First-principles data

crystal; symmetry; method; result
C14H17N3O4; P-1, #2; r2SCAN+rVV10; "number of electrons in occupied 2p states per N atom 3.4; occupied N 2p band centre relative to the VBM -4.83 eV"
Fr4CdNi3F12; R-3m, #166; r2SCAN+U; formation enthalpy -2.62 eV/atom
ordered ScGa0.5Al1.5; Pmm2, #25; DFT-r2SCAN; "R at λ = 450 nm 52 %; R at λ = 550 nm 49 %; R at λ = 633 nm 54 %; R at λ = 650 nm 55 %"
Ba4BiBr3; Cmmm, #65; r2SCAN+rVV10; DOS at EF 0.49 per eV per atom
GaMoO4F; P4/nmm, #129; DFT-r2SCAN; formation enthalpy -2.22 eV/atom
VMoNiIr; Pmmm, #47; DFT-r2SCAN; "intraband plasma frequency 5.77 eV; Fermi velocity vF (rms) 5.34 ×10⁵ m/s; resistivity–mean free path product (ρλ) 8.57 ×10⁻¹⁶ Ω m²; minimum plasma energy ħω_p 5.48 eV; ωp,max 5.98 eV; ρλ product along the best axis 7.72 ×10⁻¹⁶ Ω m²"
Ho2OsGe2; C2/m, #12; DFT-r2SCAN; "ε2 at 0.5 eV excluding the intraband (Drude) term 24; ε2 at 0.75 eV excluding the intraband (Drude) term 24; ε2 at 1 eV excluding the intraband (Drude) term 26; ε2 at 1.25 eV excluding the intraband (Drude) term 21; ε2 at 1.5 eV excluding the intraband (Drude) term 20; ε2 at 2 eV excluding the intraband (Drude) term 15"
KAg2Be2F7; R32, #155; DFT-r2SCAN; splitting of the top two valence bands 0.00 eV
K2Li2ZrS4; C2/m; DFT-r2SCAN; "K-site Vzz -1.19 ×10²¹ V/m²; η of the EFG at K 0.11; K quadrupolar coupling magnitude 1.73 MHz; highest K NQR frequency 0.869 MHz; Li-site Vzz -0.036 ×10²¹ V/m²; η of the EFG at Li 0.71"
Sr8Cr3N8; C2/m, #12; DFT-r2SCAN; volume 19.3 Å^3/atom
NbS; I41md; DFT-HSE06; theoretical electronic band gap 0.00 eV
Ca12Ni6Ga; Im-3, #204; DFT-r2SCAN; "average QTAIM atomic volume of Ca 18.2 Å^3; average QTAIM atomic volume of Ni 34.5 Å^3; average QTAIM atomic volume of Ga 61.5 Å^3"
C7H10N2; P21/c; r2SCAN+rVV10; "H–N nearest-neighbor distance 1.01 Å; C–H nearest-neighbor distance 1.08 Å; nearest-neighbour spacing d(C–C) 1.39 Å"
Ca4Au5In; P4/mmm; DFT-r2SCAN; "shear modulus 16.4 GPa; elastic modulus 44.9 GPa; Poisson's ratio 0.37; ρ_calc 9.15 g/cm^3; K 58.0 GPa; A^U 0.35"
PbCo2(HPO4)(PO4)(OH)·H2O; P2_1/m, #11; r2SCAN+U shifted to the HSE06 gap; "n∞ 1.78; clamped-ion dielectric permittivity ε(∞) 3.16; real refractive index (589 nm) 1.80; birefringence in the long-wavelength limit 0.025; birefringence at 589 nm 0.027; Abbe value 49"
CaPtGe3; I4mm, #107; DFT-r2SCAN; formation enthalpy -0.59 eV/atom
Li2Mn(SO4)2·2H2O; P2_1/c, #14; r2SCAN+U+rVV10; me* 0.63 mₑ
SbO2F; Pnna, #52; DFT-r2SCAN; "average QTAIM atomic volume of Sb 9.5 Å^3; average QTAIM atomic volume of O 16.4 Å^3; average QTAIM atomic volume of F 13.8 Å^3"
Mg6TiO8; Fm-3m, #225; r2SCAN shifted to the HSE06 gap; "n∞ 1.79; clamped-ion dielectric permittivity ε(∞) 3.22; real refractive index (589 nm) 1.82; Abbe value 42; direct absorption onset at α = 1 μm⁻¹ 5.51 eV; theoretical blueshift of the absorption onset from the bandgap 0.04 eV"
RbBi(SeO4)2; P-3, #147; DFT-r2SCAN; "shear modulus 10.8 GPa; elastic modulus 26.3 GPa; Poisson's ratio 0.22; ρ_calc 4.50 g/cm^3; K 15.1 GPa; A^U 0.76"
CaInSnBi; Pmmm, #47; r2SCAN+rVV10; "elastic tensor component C44 20.2 GPa; elastic tensor component C55 14.6 GPa; elastic tensor component C66 18.4 GPa"
La2Ni4ZnSi3; P-4m2, #115; DFT-r2SCAN; "La-site Vzz -6.01 ×10²¹ V/m²; η of the EFG at La 0.05; La quadrupolar coupling magnitude 29.9 MHz; highest La NQR frequency 6.42 MHz; Zn-site Vzz 4.01 ×10²¹ V/m²; η of the EFG at Zn 0.00"
La2SnN; Cccm, #66; r2SCAN+rVV10; "La–N nearest-neighbor distance 2.34 Å; La–Sn nearest-neighbor distance 3.26 Å"
Ag2Nb4O11; Cc, #9; DFT-r2SCAN; "elastic tensor component C11 172 GPa; elastic tensor component C12 141 GPa; elastic tensor component C13 94.7 GPa; elastic tensor component C22 308 GPa; elastic tensor component C23 93.8 GPa; elastic tensor component C33 240 GPa"